Formula  Space group  Theory  Unscreened plasma frequency [eV]  Root-mean-square Fermi velocity [×10⁵ m/s]  ρ0λ product [×10⁻¹⁶ Ω m²]  Lowest Drude plasma frequency [eV]  max. plasma freq. [eV]  ρ × λ (best axis) [×10⁻¹⁶ Ω m²]
MgNbTeO6  #163  r²SCAN  0.41  1.15  402  0.15  0.49  284
CoNiRh2  #123  r²SCAN  6.75  5.32  6.58  6.73  6.79  6.45
RhIrCu  #129  r²SCAN  6.69  5.23  6.12  5.38  7.26  5.10
Ca2RhPt3As4  P-4m2  r²SCAN  3.61  3.89  17.0  2.89  3.92  13.8
YHfPt  #129  r²SCAN  3.31  3.20  15.4  3.00  3.46  15.1
Ba2Ag3In5  #72  r²SCAN  3.55  5.14  21.6  3.02  3.94  17.3
Tl2AgPdF6  I4/m  r²SCAN  1.69  3.54  66.1  1.65  1.71  65.0
Ca3InO  #194  r²SCAN  2.45  4.04  35.2  1.98  3.18  21.4
MnFe2NiN  #123  r²SCAN  3.26  2.81  15.6  3.08  3.60  13.9
VRuAs  #62  r²SCAN  0.79  1.64  137  0.74  0.85  120
VNi9Si2  #123  r²SCAN  2.07  2.07  25.7  1.23  2.38  19.8
NiPdNbTe3  #11  r2SCAN+rVV10  2.09  2.97  36.5  0.96  3.04  18.0
HfZrPt  #69  r²SCAN  2.83  2.72  18.4  2.73  2.99  17.3
V4MoFe  P4/mmm  r²SCAN  4.53  4.20  10.8  2.81  5.18  8.34
MgPdAu2  #119  r²SCAN  6.70  11.0  12.2  5.79  8.23  8.09
Sr8AgSn2  #12  r²SCAN  1.29  2.71  88.6  0.91  1.76  52.6